Calculated properties

## O$_{8}$Si$_{2}$TaY [No. 119]
r2SCAN results
remark: doubtful: it includes the strain energy of another functional's geometry
enthalpy of formation: -3.2 eV atom⁻¹

## Al$_{6}$As$_{4}$GaP$_{3}$ [No. 12], Mg$_{\mathrm{Al}}$ (next to 5 As and 1 P), 1 out of 18
PBEsol results
cell length a: 12.18 Å
b lattice parameter: 3.630 Å
length of lattice vector c: 11.02 Å
average bond length at the dopant site (6 nearest neighbors): 2.704 Å
relative change in volume per atom: 0.432 %

## MnRh$_{2}$Sb [No. 139]
r2SCAN results
magnetic moment per atom: 1.1 μ_B/atom

## RhMnCaP₂ [I-4m2], (100) face, 3.9 Å thick layer
PBEsol results
surface energy per unit area: 1.7 J/m^2

## A15 AuTa$_{3}$ [No. 223], Pb$_{\mathrm{Ta}}$, 1 out of 24
r2SCAN results
energy of substitution: 1.4 eV

## Lu$_{2}$O$_{5}$Zr, (001) film, approximately 11 Å thick, indexed in the ordered unit cell, with Y on the outermost Lu sites
MS1 results
calculated E$_{g}$^dir: 3.407 eV

## Ti6Sn2O [Fm-3m], (111) surface, 19.1 Å film
PBEsol results
surface energy per unit area: 1.8 J/m^2

## Pd$_{3}$PtW$_{2}$ [No. 25]
r2SCAN results
cell length a: 2.761 Å
b lattice parameter: 3.940 Å
length of lattice vector c: 8.225 Å
ρ: 16.37 g/cc
average nearest-neighbor distance: 2.719 Å
shortest interatomic contact: 2.694 Å

## SnPtO4 [C2/m], sheet, 2 layers
r²SCAN+rVV10 results
electron affinity χ: 5.2 eV

## IrO$_{6}$Sc$_{3}$ [No. 148]
HSE06 results
calculated largest energy gap near the Fermi level: 3.879 eV
calculated energy separation between the highest filled and lowest empty states: 3.879 eV

## GePd$_{9}$Zr$_{2}$ [No. 123], Zr$_{\mathrm{Pd}}$ (q = 0) (site 4 of 4), 24-atom supercell
HISS results
near-Fermi-level density of states (DOS, window half-width ≈ 0.4 eV): 0.258 states/eV per atom

## Al$_{3}$Hf$_{2}$Pd [No. 194], Al$_{\mathrm{Hf}}$ (q = 0), 36-atom supercell
vdW-DF2 results
near-Fermi-level density of states (DOS, window half-width ≈ 0.4 eV): 0.694 states/eV per atom